Calculated properties

| Formula | Space group | Case | Theory | Remark | Result |
|---|---|---|---|---|---|
| ordered Sn$_{0.25}$Ge$_{0.25}$Si$_{0.5}$P | I-4, #82 | - | PBEsol | - | density of states within about 0.2 eV of the Fermi level 0.358 states/eV per atom |
| La2RuScO6 | #123 | at a pressure of 3 GPa | LAK | doubtful | largest spin moment on one atom 0.771 μB |
| MgZn$_{2}$O$_{3}$ | I-4m2, #119 | ε$_{biax}$ = -0.5% in the (100) plane | PBEsol | - | volume 11.8 Å³/atom |
| ordered Sc$_{0.25}$Ga$_{0.25}$Al$_{0.5}$N | P4mm, #99 | - | PET-OMat-S (machine-learned potential) | - | lowest optical phonon at the zone centre (negative if imaginary) 138.2 cm⁻¹ |
| HgGeO3 | #155 | at a pressure of 6 GPa | PBEsol | - | lattice constant a 5.454 Å; lattice constant c 13.23 Å; density 9.391 g/cm³; mean distance to the nearest neighbour 1.971 Å; shortest distance from Hg to its first shell of neighbours 2.171 Å; longest distance from Hg to its first shell of neighbours 2.171 Å |
| Ta$_{2}$MoGeSi$_{5}$ | Cm, #8 | - | PET-OMat-S (machine-learned potential) | without LO-TO splitting | highest zone-center phonon 370 cm-1 |
| SrCuOF | P4/nmm, #129 | - | SevenNet-0 (machine-learned potential) | - | formation energy -2.04 eV/atom |
| ordered GeS$_{0.5}$Te$_{0.5}$ | Cm, #8 | - | HSE06 | - | calculated band gap 0.83 eV |
| Hf3S5Te | - | sheet, +3% biaxial strain in its plane | PET-OMat-S+D3(BJ) (machine-learned potential) | - | energy relative to the unstrained cell 18.22 meV/atom; mean in-plane stress, positive in tension 2.388 N/m |
| Ga$_{2}$AlP$_{3}$ | I-4m2, #119 | ε$_{biax}$ = -1.5% in the (001) plane | PBEsol | - | lattice constant a 3.797 Å; lattice constant c 16.56 Å; density 3.609 g/cm³; mean distance to the nearest neighbour 2.345 Å; shortest distance from Ga to its first shell of neighbours 2.343 Å; longest distance from Ga to its first shell of neighbours 2.346 Å |
| YLuO3 | P-3m1 | - | PBE | - | calculated band gap 4.13 eV |
| HfTa$_{2}$V$_{4}$N$_{7}$ | C2/m, #12 | - | SevenNet-0 (machine-learned potential) | - | lowest optical phonon at the zone centre (negative if imaginary) 62.23 cm⁻¹ |